Within DFT (LDA), an isolated sheet of In3Al2GaSe6 (remark: doubtful) is found to have an EA of 4.87 eV.
An isolated sheet of ordered Sn0.5Ge0.5Se was studied in revTPSS (remark: doubtful), where its EA equals 3.62 eV.